First-principles data

With r2SCAN meta-GGA, we obtain for an In atom (bonded to 6 O; 3.94 Å from the defect) at two interstitial H from a split H2 (charge 0; as one H on metal and a hydroxyl; the metals nearest to either H are In at 1.9 Å, In at 2.4 Å, Ga at 2.4 Å, In at 2.5 Å and In at 2.9 Å) in amorphous In-Ga-O with In:Ga = 3:1 (remark: such values missed their lab check, which had only other elements; a learned potential made the glass) a ¹¹⁵In nuclear quadrupole coupling constant (C_Q) of 205 MHz and a quadrupolar asymmetry parameter ηQ of 0.39.

Calculations on an In atom (bonded to 5 O at 2.08 to 2.20 Å) in amorphous multicomponent oxide with In, Ga and Zn cations in a mole ratio of 3:1:1 (melt-quench model no. 6, without defects) with r2SCAN with semicore states (remark: such values missed their lab check, which had only other elements; a learned potential made the glass) yield a ¹¹⁵In nuclear quadrupole coupling constant (C_Q) of 177 MHz.

Calculations on an In atom (with a share of the trapped electrons; neighbours O at 2.08, 2.25, 2.28, 2.28 and 2.29 Å; nearest metal In at 3.01 Å; 2.08 Å from the defect) at an O vacancy (charge 0; the missing O was bonded to 3 In and 1 Ga; nearest metals In at 2.0 Å, In at 2.1 Å, In at 2.1 Å, Ga at 2.3 Å and Ga at 4.0 Å) in amorphous In-Ga-O with In:Ga = 2:1 with r2SCAN meta-GGA (remark: such values missed their lab check, which had only other elements; a learned potential made the glass; it may ionize in a larger cell) yield a ¹¹⁵In nuclear quadrupole coupling constant (C_Q) of -162 MHz and a quadrupolar asymmetry parameter ηQ of 0.88.

With HSE06 on r2SCAN geometries, we obtain for an In atom (bonded to 6 O; to 5 O without the defect; 3.89 Å from the defect) at an O vacancy (charge +2; the missing O was bonded to 3 In and 1 Ga; nearest metals In at 2.3 Å, In at 2.3 Å, Ga at 2.5 Å, In at 2.9 Å and Ga at 3.6 Å) in amorphous In-Ga-O with In:Ga = 1:2 (remark: such values missed their lab check, which had only other elements; a learned potential made the glass; includes a lasting rearrangement of the glass) a ¹¹⁵In nuclear quadrupole coupling constant (C_Q) of 229 MHz.